TiZr2HfSe8 (space group #10), -0.5% (100) biaxial strain / rev-vdW-DF2 / density of states within about 0.4 eV of the Fermi level: 0.232 states/eV per atom / energy relative to the unstrained cell: 0.529 meV/atom / mean in-plane stress, positive in tension: -0.612 GPa
HfS2 (hafnium(IV) sulfide), two-dimensional (2D) nanosheet / rSCAN / electron affinity: 5.09 eV
In4PAs2Sb (space group #156) / DFT-PBEsol / bulk modulus: 53 GPa
ZnMg4O5 (space group #12) / DFT-PBE / static dielectric constant: 13.2